| Compound | Case | Functional | Remark | Al 2p3/2 core-electron binding energy (CEBE) from the adsorbate-free substrate's vacuum level on a scale anchored to one measured line [eV] |
|---|---|---|---|---|
| F/a-Al2O3 at 7.2 F atoms nm⁻² | surface Al atom (bonded to F and 3 O, and to 2 F of the adsorbate; 3.4 Å below the adsorbate-free surface's top heavy atom) beside intact adsorbed WF6, at a coverage of 0.90/nm² | HSE06 ΔSCF on r2SCAN+rVV10 geometries | its lab check passed, but had no case like this; one small patch, and a learned potential made the glass; the surface is metastable, as it has a lower form; its calibration, in a metal, may not carry over; a bond of the surface opens | 81.54 |